Calculated properties

At the r2SCAN meta-GGA level, an O atom (bonded to 3 In and 1 Zn; 3.63 Å from the defect) at an O vacancy (charge 0; the missing O was bonded to 2 Ga and 1 Zn; nearest metals Zn at 1.5 Å, Ga at 1.5 Å, Ga at 2.6 Å, In at 3.3 Å and In at 3.8 Å) in low-density a-InGaZnO$_{4}$ model with ρ = 5.24 g·cm⁻³ (remark: not checked against measurements; a learned potential made the glass; includes a lasting rearrangement of the glass; with the core hole its sign may differ) shows an O 1s binding energy shift without final-state effects, relative to the O average in the defect-free film of -0.25 eV and an initial-state contribution to the O 1s binding energy shift, referenced to the same atom with no defect present of -0.12 eV.
At the r2SCAN meta-GGA level, an O atom (bonded to 1 In, 1 Ga and 2 Zn; 3.90 Å from the defect) at an O vacancy holding one H (charge -1; as H on metal; the missing O was bonded to 1 Ga and 2 Zn; nearest metals Zn at 1.6 Å, Zn at 1.9 Å, Ga at 2.0 Å, Zn at 2.9 Å and Ga at 3.3 Å) in a-In–Ga–Zn–O with cation ratio In:Ga:Zn = 1:1:2 (remark: not checked against measurements; a learned potential made the glass; it may ionize in a larger cell; metals trap two of the electrons, and in HSE06 such forms are almost never as stable as charge +1; without the cell's charged background, about 0.2 eV higher per unit of positive charge; with the core hole its sign may differ) shows an O 1s binding energy shift without final-state effects, relative to the O average in the defect-free film of 0.01 eV and an initial-state contribution to the O 1s binding energy shift, referenced to the same atom with no defect present of 0.12 eV.
At the r2SCAN meta-GGA level, an O atom (bonded to 1 In, 1 Ga and 2 Zn; 3.89 Å from the defect) at an O vacancy (charge 0; the missing O was bonded to 2 Ga and 1 Zn; nearest metals Ga at 1.4 Å, Ga at 1.7 Å, Zn at 2.0 Å, Zn at 3.0 Å and In at 3.2 Å) in a-In–Ga–Zn–O with cation ratio In:Ga:Zn = 2:1:2 (remark: not checked against measurements; a learned potential made the glass; with the core hole its sign may differ) shows an O 1s binding energy shift without final-state effects, relative to the O average in the defect-free film of 0.09 eV and an initial-state contribution to the O 1s binding energy shift, referenced to the same atom with no defect present of 0.03 eV.
At the r2SCAN meta-GGA level, an O atom (bonded to 1 In and 3 Zn; 3.93 Å from the defect) at an O vacancy (charge 0; the missing O was bonded to 2 In and 2 Zn; nearest metals In at 1.4 Å, Zn at 2.2 Å, Zn at 2.6 Å, Zn at 2.6 Å and In at 2.7 Å) in a-In–Ga–Zn–O with cation ratio In:Ga:Zn = 5:1:6 (remark: not checked against measurements; a learned potential made the glass; with the core hole its sign may differ) shows an O 1s binding energy shift without final-state effects, relative to the O average in the defect-free film of 0.26 eV and an initial-state contribution to the O 1s binding energy shift, referenced to the same atom with no defect present of 0.10 eV.